First-principles data

Crystal & Case & Functional & Remark & Surface excess energy per unit area, averaged over the top and bottom surfaces and referenced to the crystal and free HF and H$_2$O at 0 K [J/m2] & E$_{form}$ referenced to monoclinic P21/c bulk and free molecular HF and H$_2$O at 0 K [meV per cation] & Reaction energy relative to the bare film per O replaced by 2 F, consuming HF and releasing H$_2$O (negative if favorable) [eV] & Size of the vacuum-level shift from one face to the other [eV] \\
\hline
freestanding Hf$_{0.5}$Zr$_{0.5}$O$_2$ membrane with (001) faces and 6 cation layers, derived from the tetragonal P42/nmc polymorph & 3.6 × 3.6 × 5.2 Å cell setting, Hf/Zr ordered in alternate layers, 1 O removed per 26 Å² of each surface and 2 F added per atom removed & r²SCAN+rVV10 & not checked against measurements; the film left that phase as it relaxed, and what it became depends on the search & -0.130 & 59.9 & -2.931 & 0.00 \\